DFT results

formula, symmetry, method, remark, energy of mixing from Ni4GeSi3 and Co4GeSi3 in the Amm2 structure [meV/atom]
Co2Ni2GeSi3, "Amm2, orthorhombic", LAK, doubtful: it includes the strain energy of another functional's geometry, -22.13